Simulation summary

HSE06 ΔSCF gives a Ga atom (bonded to 4 O at 1.82 to 1.91 Å; 3.2 Å from the defect's centre; 4.0 Å into the amorphous InGaZnO4 from the interface) at an O vacancy (charge 0; 2.4 Å into the amorphous InGaZnO4 from the interface) in a stack of amorphous HfO2 film on amorphous InGaZnO4 (remark: atoms' shifts narrowly missed their lab check; one small model of the interface; includes a wider rearrangement of the stack; atoms move off their sites) a change in the same atom's Ga 2p binding energy on introducing the defect of 0.19 eV.